a free-standing (111) film of 6 cation layers cut from polar orthorhombic (Pca21) ZrO2, polar axis c, with 1 × (OH⁻ added on the positive face and H⁺ added on the negative face), doped with 1 Al for Zr and 1 interstitial H per 46 Å² cell, dopants in the outermost cation layer at the polarization's negative face; PBEsol on r2SCAN+rVV10 geometries (remark: the same calculation in r2SCAN+rVV10 missed its lab check; includes a lasting rearrangement of the host); segregation energy from the film's middle (negative if favorable) -1.198 eV per Al